According to rev-vdW-DF2, subsurface interstitial F under the Rh(100) surface (the most weakly bound atom of an adsorbed layer of 10.4 F atoms/nm² (6 per cell), with the others left on the surface, most stable site up to 2.15 Å deep) (remark: metastable, as a structure with another adatom moved lies lower) has a largest atomic displacement in the host lattice caused by all the cell's fluorine atoms together of 0.94 Å and an elastic energy stored in the cell's host lattice by all its fluorine atoms of 3.25 eV.
At the rev-vdW-DF2 level, phosphorus interstitial in the subsurface region of NbSi2(10-12) (Si-terminated) (1.0 P atoms/nm², most stable site 2.15 to 4.3 Å deep) (remark: metastable, as a structure with a displaced host atom lies over 1 eV lower) shows a largest atomic displacement in the host lattice of 0.75 Å and an energy penalty for host lattice deformation of 3.33 eV.
At the rev-vdW-DF2 level, B* on Si-terminated PtSi(011) (axes b < a < c, 1.3 B atoms/nm², most stable site) (remark: metastable, as a structure with a displaced host atom lies lower) shows a largest atomic displacement in the host lattice of 0.17 Å and an energy penalty for host lattice deformation of 0.23 eV.
According to rev-vdW-DF2, the transition state for diffusion of O into the Ni-terminated δ-Ni2Si(100) surface (axes b < a < c, the most weakly bound atom of an adsorbed layer of 9.6 O atoms/nm² (5 per cell), with the others left on the surface, between its most stable site on the surface and that up to 2.15 Å deep) (remark: magnetic, but relaxed without spin; the highest saddle may be that of a move along the surface; the saddle leads to a state with another adatom moved) has a largest atomic displacement in the host lattice caused by all the cell's oxygen atoms together of 1.09 Å and an elastic energy stored in the cell's host lattice by all its oxygen atoms of 3.01 eV.
According to rev-vdW-DF2, the transition state for diffusion of F into the Sc-terminated ScSi(010) surface (axes c < a < b, the most weakly bound atom of an adsorbed layer of 10.3 F atoms/nm² (6 per cell), with the others left on the surface, between its most stable site up to 2.15 Å deep and that 2.15 to 4.3 Å deep) (remark: a whole plane shifted sideways, so it may depend on the slab's size; the saddle leads to a state with a displaced host atom; the saddle leads to a state with another adatom moved) has a largest atomic displacement in the host lattice caused by all the cell's fluorine atoms together of 1.96 Å and an elastic energy stored in the cell's host lattice by all its fluorine atoms of 6.82 eV.
According to rev-vdW-DF2, the H adatom on the mixed Si/Ti-terminated TiSi(210) surface (axes b < c < a, 1.0 H atoms/nm², most stable site) has a largest atomic displacement in the host lattice of 0.14 Å and an energy penalty for host lattice deformation of 0.07 eV.
At the rev-vdW-DF2 level, atomic hydrogen on Pd(111) (the most weakly bound atom of an adsorbed layer of 10.1 H atoms/nm² (6 per cell), with the others left on the surface, most stable site) shows a largest atomic displacement in the host lattice caused by all the cell's hydrogen atoms together of 0.06 Å and an elastic energy stored in the cell's host lattice by all its hydrogen atoms of 0.06 eV.
At the rev-vdW-DF2 level, C absorbed interstitially just under the Al-terminated (001) surface of CuAl2 (θ phase) (1.4 C atoms/nm², most stable site 2.15 to 5 Å deep) shows a largest atomic displacement in the host lattice of 0.47 Å and an energy penalty for host lattice deformation of 0.57 eV.
At the rev-vdW-DF2 level, N incorporated interstitially just under the mixed Ni–Si termination of NiSi(010) (axes b < a < c, the most weakly bound atom of an adsorbed layer of 10.4 N atoms/nm² (6 per cell), with the others left on the surface, most stable site up to 2.15 Å deep) (remark: a host atom moved far off its site; metastable, as a structure with a displaced host atom lies lower) shows a largest atomic displacement in the host lattice caused by all the cell's nitrogen atoms together of 1.31 Å and an elastic energy stored in the cell's host lattice by all its nitrogen atoms of 4.62 eV.
According to rev-vdW-DF2, atomic N on the Mo/Si-terminated tetragonal MoSi2(110) surface (1.9 N atoms/nm², most stable site) has a largest atomic displacement in the host lattice of 0.21 Å and an energy penalty for host lattice deformation of 0.34 eV.
According to rev-vdW-DF2, the transition state for diffusion of O into the Ru(0001) surface (the most weakly bound atom of an adsorbed layer of 15.7 O atoms/nm² (9 per cell), with the others left on the surface, between its most stable site up to 2.15 Å deep and that 2.15 to 4.3 Å deep) has a largest atomic displacement in the host lattice caused by all the cell's oxygen atoms together of 0.44 Å and an elastic energy stored in the cell's host lattice by all its oxygen atoms of 4.17 eV.
At the rev-vdW-DF2 level, O incorporated interstitially just under the mixed Co–Si termination of CoSi2(110) (the most weakly bound atom of an adsorbed layer of 4.9 O atoms/nm² (4 per cell), with the others left on the surface, most stable site 2.15 to 4.3 Å deep) shows a largest atomic displacement in the host lattice caused by all the cell's oxygen atoms together of 0.56 Å and an elastic energy stored in the cell's host lattice by all its oxygen atoms of 1.48 eV.
According to rev-vdW-DF2, subsurface O interstitial in N-terminated ε-TaN(10-11) (the most weakly bound atom of an adsorbed layer of 4.8 O atoms/nm² (4 per cell), with the others left on the surface, most stable site 2.15 to 4.3 Å deep) has a largest atomic displacement in the host lattice caused by all the cell's oxygen atoms together of 0.14 Å and an elastic energy stored in the cell's host lattice by all its oxygen atoms of 0.92 eV.
According to rev-vdW-DF2, the transition state for diffusion of F into the Si-terminated ZrSi2(021) surface (axes c < a < b, the most weakly bound atom of an adsorbed layer of 9.8 F atoms/nm² (6 per cell), with the others left on the surface, between its most stable site up to 2.58 Å deep and that 2.58 to 5.16 Å deep) (remark: the saddle leads to a state with another adatom moved) has a largest atomic displacement in the host lattice caused by all the cell's fluorine atoms together of 0.78 Å and an elastic energy stored in the cell's host lattice by all its fluorine atoms of 3.46 eV.
At the rev-vdW-DF2 level, interstitial S beneath the Si-terminated C49-TiSi2(021) surface (axes a < c < b, 1.2 S atoms/nm², most stable site up to 2.37 Å deep) (remark: the real surface would probably be partly covered by its own adatoms; a host atom moved far off its site; metastable, as a structure with a displaced host atom lies over 1 eV lower) shows a largest atomic displacement in the host lattice of 1.23 Å and an energy penalty for host lattice deformation of 3.86 eV.
At the rev-vdW-DF2 level, the N adatom on the mixed Co/Si-terminated CoSi(100) surface (the most weakly bound atom of an adsorbed layer of 5.1 N atoms/nm² (4 per cell), with the others left on the surface, most stable site) (remark: metastable, as a structure with two adatoms bonded lies lower) shows a largest atomic displacement in the host lattice caused by all the cell's nitrogen atoms together of 0.28 Å and an elastic energy stored in the cell's host lattice by all its nitrogen atoms of 0.89 eV.
At the rev-vdW-DF2 level, Cl absorbed interstitially just under the (0001) surface of Ti (1.9 Cl atoms/nm², most stable site 2.15 to 4.3 Å deep) (remark: magnetic, but relaxed without spin) shows a largest atomic displacement in the host lattice of 0.41 Å and an energy penalty for host lattice deformation of 1.00 eV.